{"compound": "monoclinic CdInLiSe3", "space_group": "Cm", "method": "r²SCAN+rVV10", "hydrogenic donor ionization energy ED [meV]": 32.0, "effective Bohr radius of a hydrogenic donor [Å]": 25.1, "static relative permittivity εr screening a point charge": 9.0}